compound & symmetry & case & theory & remark & result \\
\hline
NbC & Fm-3m & In migration by the vacancy mechanism, on C's site, paired with a vacancy of C & PBEsol on r²SCAN geometries & not checked against measurements; the ideal crystal is unstable in this method; activation energies built on it missed their lab check & migration barrier (in all three dimensions) 2.75 eV; top of the highest hop in which the guest moves (above the lowest guest-vacancy pair) 2.53 eV \\
diffusion of the pair of substitutional Al and a vacancy on Si sites in bulk tetragonal MoSi2 & - & - & r2SCAN & this method missed its lab check & migration barrier 0.60 eV \\
RuSi & No. 221 & Be diffusion by exchange with a vacancy, substituting for Ru, as a complex with a vacant Ru site & optB86b-vdW on r²SCAN geometries & not checked against measurements; an upper bound; activation energies built on it missed their lab check & migration barrier (in all three dimensions) 3.05 eV; top of the highest hop in which the guest moves (above the lowest guest-vacancy pair) 1.00 eV \\
W2C & P-31m & Zr migration by the vacancy mechanism, on W's site, paired with a vacancy of W & r2SCAN & not checked against measurements; activation energies built on it missed their lab check & migration barrier (within the (001) plane) 3.12 eV; upper bound on the migration barrier (in all three dimensions) 3.17 eV; top of the highest hop in which the guest moves (above the lowest guest-vacancy pair) 2.66 eV \\
diffusion of the pair of substitutional O and a vacancy on N sites along the (10-12) twin boundary in WC-type TaN & - & - & PBEsol & not checked against measurements; not relaxed in its magnetic state & migration barrier (along [1-210]) 3.47 eV; migration barrier in the easiest direction minus the bulk's -0.19 eV; migration barrier in the easiest direction minus the bulk's, plus the segregation energy -3.07 eV \\
InP & - & Hf$_{i}$ migration, path: the lowest for long-range travel, charge +4 & HSE06 & - & migration barrier 2.57 eV \\
CHf & No. 225 & Ru diffusion by exchange with a vacancy, substituting for C, as a complex with a vacant C site & RPBE on r²SCAN geometries & not checked against measurements; activation energies built on it missed their lab check & migration barrier (in all three dimensions) 2.49 eV; top of the highest hop in which the guest moves (above the lowest guest-vacancy pair) 0.41 eV \\